First-principles data

formula	symmetry	case	method	remark	result
tungsten carbide	P-6m2	free-standing 0.51 nm thick (10-10) film, 4 atomic layers, unlike faces with the top one C-terminated	RPBE on rescaled r2SCAN geometries	functionals differ widely on its moments	max. site magnetic moment 0.09 μB; minimum atomic magnetic moment m_min (negative when opposite to the largest moment) -0.01 μB; summed site magnetic moments Σm_i per 4-atom cell 0.14 μB
titanium monosilicide	Pnma	free-standing 0.55 nm diameter [001] nanowire, 8 atoms per repeat, as Ti4Si4	r2SCAN	magnetic here, unlike the bulk, perhaps spuriously	max. site magnetic moment 0.82 μB; minimum atomic magnetic moment m_min (negative when opposite to the largest moment) -0.09 μB; summed site magnetic moments Σm_i per 8-atom cell 1.77 μB
Ru	P63/mmc	free-standing 0.61 nm diameter [10-10] nanowire, 10 atoms per repeat	r2SCAN	magnetic here, unlike the bulk, perhaps spuriously; functionals differ widely on its moments	max. site magnetic moment 1.09 μB; minimum atomic magnetic moment m_min (negative when opposite to the largest moment) -0.29 μB; summed site magnetic moments Σm_i per 10-atom cell 5.66 μB
dimolybdenum nitride	I4_1/amd	free-standing 0.37 nm thick (101) film, 6 atomic layers, both faces Mo-terminated and cut 0.94 Å above the next Mo/N layer	PBEsol on rescaled r2SCAN geometries	-	max. site magnetic moment 0.18 μB; minimum atomic magnetic moment m_min (negative when opposite to the largest moment) 0.00 μB; summed site magnetic moments Σm_i per 6-atom cell 0.52 μB
titanium disilicide	Fddd	free-standing 1.7 nm thick (001) film, with a the shortest axis and c the longest, 8 atomic layers, with 5.1 N atoms/nm² adsorbed in an ordered layer on the top face	RPBE on rescaled r2SCAN geometries	functionals differ widely on its moments	max. site magnetic moment 0.00 μB
NiSi	Pnma	free-standing 0.57 nm diameter [001] nanowire, 12 atoms per repeat, as Ni6Si6	r2SCAN	partly reconstructed from the ideal cut; magnetic here, unlike the bulk, perhaps spuriously; functionals differ widely on its moments; its moments gain little, and may vanish with more k-points	max. site magnetic moment 0.11 μB; minimum atomic magnetic moment m_min (negative when opposite to the largest moment) 0.00 μB; summed site magnetic moments Σm_i per 12-atom cell 0.58 μB
silicon	Fd-3m	cleavage on the (110) plane, cut between atomic planes 1.92 Å apart	r2SCAN	-	largest magnetic moment on any atom after rigid separation by 1.9 Å 0.20 μB; largest magnetic moment on any atom after rigid separation by 2.6 Å 0.23 μB; largest magnetic moment on any atom after rigid separation by 3.6 Å 0.24 μB; maximum atomic moment m_max in the large-separation limit of rigid cleavage 0.24 μB
tantalum nitride	P-6m2	free-standing 0.43 nm thick (0001) film, 3 atomic layers, both faces Ta-terminated	PBEsol on rescaled r2SCAN geometries	functionals differ widely on its moments	max. site magnetic moment 0.00 μB
TiN	Fm-3m	cleavage on the (211) plane, cut between atomic planes 0.86 Å apart, with Ti and N outermost on both sides	r2SCAN	r2SCAN probably overstates the clean faces' magnetism	largest magnetic moment on any atom after rigid separation by 1.4 Å 0.28 μB; largest magnetic moment on any atom after rigid separation by 1.9 Å 0.53 μB; largest magnetic moment on any atom after rigid separation by 2.6 Å 0.58 μB; largest magnetic moment on any atom after rigid separation by 3.6 Å 0.59 μB; maximum atomic moment m_max in the large-separation limit of rigid cleavage 0.60 μB
niobium disilicide	P6_222	free-standing 0.22 nm thick (0001) film, 1 atomic layer	PBEsol on rescaled r2SCAN geometries	another spin state competes	max. site magnetic moment 1.14 μB; minimum atomic magnetic moment m_min (negative when opposite to the largest moment) 0.00 μB; summed site magnetic moments Σm_i per 3-atom cell 1.14 μB
ruthenium aluminide	Pm-3m	free-standing 0.8 nm diameter [110] nanowire, 16 atoms per repeat, as Al8Ru8	RPBE on rescaled r2SCAN geometries	-	max. site magnetic moment 1.30 μB; minimum atomic magnetic moment m_min (negative when opposite to the largest moment) -0.02 μB; summed site magnetic moments Σm_i per 16-atom cell 6.32 μB
niobium	Im-3m	free-standing 1.24 nm diameter [111] nanowire, 19 atoms per repeat	r2SCAN	magnetic here, unlike the bulk, perhaps spuriously; functionals differ widely on its moments	max. site magnetic moment 0.32 μB; minimum atomic magnetic moment m_min (negative when opposite to the largest moment) -0.13 μB; summed site magnetic moments Σm_i per 19-atom cell 1.73 μB
cobalt	Fm-3m	free-standing 0.2 nm thick (111) film, 1 atomic layer	PBEsol	-	max. site magnetic moment 1.91 μB; summed site magnetic moments Σm_i per 1-atom cell 1.91 μB
cobalt monosilicide	P2_13	free-standing 1.1 nm thick (100) film, 20 atomic layers, both faces Co/Si-terminated and cut 1.32 Å above the next Co/Si layer	RPBE on rescaled r2SCAN geometries	functionals differ widely on its moments	max. site magnetic moment 0.84 μB; minimum atomic magnetic moment m_min (negative when opposite to the largest moment) -0.81 μB; summed site magnetic moments Σm_i per 20-atom cell 0.24 μB
iridium	Fm-3m	free-standing 0.63 nm diameter [110] nanowire, 6 atoms per repeat	r2SCAN	the relaxation wasn't fully converged; magnetic here, unlike the bulk, perhaps spuriously; functionals differ widely on its moments	max. site magnetic moment 0.65 μB; minimum atomic magnetic moment m_min (negative when opposite to the largest moment) 0.20 μB; summed site magnetic moments Σm_i per 6-atom cell 2.52 μB
tantalum phosphide	I4_1md	free-standing 0.98 nm diameter [100] nanowire, 16 atoms per repeat, as Ta8P8	r2SCAN	magnetic here, unlike the bulk, perhaps spuriously	max. site magnetic moment 0.45 μB; minimum atomic magnetic moment m_min (negative when opposite to the largest moment) -0.05 μB; summed site magnetic moments Σm_i per 16-atom cell 0.74 μB
Rh	Fm-3m	free-standing 0.63 nm diameter [110] nanowire, 6 atoms per repeat	r2SCAN	magnetic here, unlike the bulk, perhaps spuriously; functionals differ widely on its moments; a lower magnetic state may have been missed	max. site magnetic moment 1.07 μB; minimum atomic magnetic moment m_min (negative when opposite to the largest moment) -1.07 μB; summed site magnetic moments Σm_i per 6-atom cell 0.00 μB
NbAs	I41md	free-standing 1.25 nm diameter [100] nanowire, 24 atoms per repeat, as Nb12As12	PBEsol on rescaled r2SCAN geometries	partly reconstructed from the ideal cut; functionals differ widely on its moments; its moments gain little, and may vanish with more k-points	max. site magnetic moment 0.00 μB
molybdenum	Im-3m	free-standing 0.79 nm diameter [110] nanowire, 14 atoms per repeat	r2SCAN	magnetic here, unlike the bulk, perhaps spuriously	max. site magnetic moment 0.31 μB; minimum atomic magnetic moment m_min (negative when opposite to the largest moment) -0.04 μB; summed site magnetic moments Σm_i per 14-atom cell 2.28 μB
titanium aluminide	P4/mmm	free-standing 0.76 nm diameter [110] nanowire, indices of the four-atom cell, 8 atoms per repeat, as Al4Ti4	RPBE on rescaled r2SCAN geometries	-	max. site magnetic moment 1.03 μB; minimum atomic magnetic moment m_min (negative when opposite to the largest moment) -0.03 μB; summed site magnetic moments Σm_i per 8-atom cell 3.69 μB
cobalt disilicide	Fm-3m	cleavage on the (100) plane, fluorite-type structure, cut between atomic planes 1.33 Å apart, with Co outermost on one side and Si on the other	r2SCAN	r2SCAN probably overstates the clean faces' magnetism	largest magnetic moment on any atom after rigid separation by 1.9 Å 0.52 μB; largest magnetic moment on any atom after rigid separation by 2.6 Å 0.87 μB; largest magnetic moment on any atom after rigid separation by 3.6 Å 0.97 μB; maximum atomic moment m_max in the large-separation limit of rigid cleavage 0.98 μB
copper	Fm-3m	free-standing 0.62 nm thick (111) film, 3 atomic layers, with 9 Cl atoms/nm² adsorbed in an ordered layer on the top face	RPBE on rescaled r2SCAN geometries	-	max. site magnetic moment 0.00 μB
titanium trialuminide	I4/mmm	free-standing 0.46 nm thick (112) film, D022 structure, 2 atomic layers	PBEsol on rescaled r2SCAN geometries	functionals differ widely on its moments	max. site magnetic moment 0.00 μB
platinum	Fm-3m	free-standing 0.44 nm diameter [111] nanowire, 7 atoms per repeat	r2SCAN on rescaled PBEsol geometries	-	max. site magnetic moment 0.90 μB; minimum atomic magnetic moment m_min (negative when opposite to the largest moment) 0.18 μB; summed site magnetic moments Σm_i per 7-atom cell 5.58 μB
osmium	P6_3/mmc	free-standing 0.46 nm diameter [0001] nanowire, 5 atoms per repeat	r2SCAN	the relaxation wasn't fully converged; magnetic here, unlike the bulk, perhaps spuriously; functionals differ widely on its moments; a lower magnetic state may have been missed	max. site magnetic moment 0.93 μB; minimum atomic magnetic moment m_min (negative when opposite to the largest moment) -0.04 μB; summed site magnetic moments Σm_i per 5-atom cell 1.19 μB
tantalum	Im-3m	free-standing 0.49 nm diameter [111] nanowire, 3 atoms per repeat	RPBE on rescaled r2SCAN geometries	functionals differ widely on its moments	max. site magnetic moment 0.13 μB; minimum atomic magnetic moment m_min (negative when opposite to the largest moment) 0.04 μB; summed site magnetic moments Σm_i per 3-atom cell 0.21 μB
Ag	Fm-3m	free-standing 0.47 nm diameter [111] nanowire, 7 atoms per repeat	r2SCAN	magnetic here, unlike the bulk, perhaps spuriously; another spin state competes	max. site magnetic moment 0.06 μB; minimum atomic magnetic moment m_min (negative when opposite to the largest moment) 0.01 μB; summed site magnetic moments Σm_i per 7-atom cell 0.37 μB
palladium silicide	P-62m	free-standing 0.47 nm diameter [2-1-10] nanowire, 8 atoms per repeat, as Pd5Si3	PBEsol on rescaled r2SCAN geometries	partly reconstructed from the ideal cut; functionals differ widely on its moments; another spin state competes	max. site magnetic moment 0.00 μB
tungsten	Im-3m	free-standing 0.73 nm thick (111) film, 8 atomic layers	r2SCAN	magnetic here, unlike the bulk, perhaps spuriously; functionals differ widely on its moments	max. site magnetic moment 0.20 μB; minimum atomic magnetic moment m_min (negative when opposite to the largest moment) -0.01 μB; summed site magnetic moments Σm_i per 8-atom cell 0.74 μB
MoP	P-6m2	free-standing 0.44 nm diameter [10-10] nanowire, 6 atoms per repeat, as Mo3P3	RPBE on rescaled r2SCAN geometries	partly reconstructed from the ideal cut	max. site magnetic moment 0.46 μB; minimum atomic magnetic moment m_min (negative when opposite to the largest moment) -0.04 μB; summed site magnetic moments Σm_i per 6-atom cell 0.77 μB
vanadium disilicide	P6_222	free-standing 0.84 nm thick (0001) film, 4 atomic layers	RPBE on rescaled r2SCAN geometries	-	max. site magnetic moment 1.17 μB; minimum atomic magnetic moment m_min (negative when opposite to the largest moment) -0.01 μB; summed site magnetic moments Σm_i per 12-atom cell 2.60 μB
iridium monosilicide	Pnma	free-standing 0.74 nm diameter [010] nanowire, 10 atoms per repeat, as Ir5Si5	RPBE on rescaled r2SCAN geometries	functionals differ widely on its moments; its moments gain little, and may vanish with more k-points	max. site magnetic moment 0.00 μB